- GaAlO3 (space group P-1), Cd substituting for Al, 1 in 6: PBE+D3(BJ) net spin magnetization integrated over the cell 0.999 μB, largest atomic spin magnetic moment 0.083 μB
- Cl8I3Sb (space group P-1, triclinic), substitutional Se on the I site (Se_I) (next to 2 I), 8.33% Se: PBE+D3(BJ) net spin magnetization integrated over the cell 1 μB, largest atomic spin magnetic moment 0.174 μB
- MgCd3Zn4O8 (space group P3m1), Ni substituting for Zn (site 2 of 2), 25% Ni: DFT (PBE) net spin magnetization integrated over the cell 2.075 μB, largest atomic spin magnetic moment 1.596 μB
- ordered InP0.5As0.5 (space group P-4m2, tetragonal), neutral As vacancy (V_As), 32-atom cell: DFT (PBEsol) (remark: doubtful) net spin magnetization integrated over the cell 0.243 μB, largest atomic spin magnetic moment 0.008 μB
- ordered Sn0.75Ge0.25O2 (space group Cmmm, orthorhombic), neutral Sn vacancy (V_Sn) (site 2 of 2), 24-atom cell: DFT (PBE) net spin magnetization integrated over the cell 4 μB, largest atomic spin magnetic moment 0.474 μB
- ordered In0.5Ga0.5Se (space group P-6m2, hexagonal), neutral F in an interstitial position (F_i), 32-atom cell: PBE+D3(BJ) (remark: doubtful) net spin magnetization integrated over the cell 0.221 μB, largest atomic spin magnetic moment 0.022 μB
- ordered Ga0.5Al0.5As (space group P3m1, trigonal), neutral As vacancy (V_As) (site 5 of 6), 36-atom cell: DFT (PBE) (remark: doubtful) net spin magnetization integrated over the cell 0.500 μB, largest atomic spin magnetic moment 0.044 μB
- willemite-II N4Si3 (space group I-43d, cubic), substitutional Al on the Si site (Al_Si), 16.7% Al: WC net spin magnetization integrated over the cell 1 μB, largest atomic spin magnetic moment 0.161 μB
- IPTi (space group P3m1, trigonal), substitutional Se on the P site (Se_P), 1 in 9: optB88-vdW net spin magnetization integrated over the cell 0.994 μB, largest atomic spin magnetic moment 0.146 μB
- BaHf2O6Sr (space group Cmmm, orthorhombic), neutral Hf vacancy (V_Hf), 30-atom cell: DFT (PBE) net spin magnetization integrated over the cell 4 μB, largest atomic spin magnetic moment 0.517 μB
- BrClLiNa (space group R3m, rhombohedral), substitutional Te on the Br site (Te_Br), under -1.5% of biaxial strain in the (0001) plane, 1 in 7: DFT (PBEsol) net spin magnetization integrated over the cell 1 μB, largest atomic spin magnetic moment 0.742 μB
- CoFe (space group R-3m), Rh substituting for Fe, 1 in 16: revPBE (remark: doubtful) net spin magnetization integrated over the cell 63.43 μB
- zinc-blende AsIn, neutral As vacancy (V_As), 32-atom cell: DFT (PBE) (remark: doubtful) net spin magnetization integrated over the cell 0.000 μB, largest atomic spin magnetic moment 0.000 μB
- C7Ge (space group P-43m, cubic), neutral C vacancy (V_C) (next to 3 C and 1 Ge), 64-atom cell: mBJ net spin magnetization integrated over the cell 2 μB, largest atomic spin magnetic moment 0.193 μB
- AsBrCr (space group R3m, rhombohedral), substitutional Si on the As site (Si_As) (site 2 of 2), 6.25% Si: optB88-vdW+U (remark: doubtful: the moment doesn't fit the electron count, so bands are partly filled on this k-mesh) net spin magnetization integrated over the cell 36.67 μB, largest atomic spin magnetic moment 3.160 μB
- H3Mg3N (space group Pm-3m, cubic), substitutional Cu on the Mg site (Cu_Mg), 1 in 12: DFT (PBEsol) net spin magnetization integrated over the cell 0.999 μB, largest atomic spin magnetic moment 0.396 μB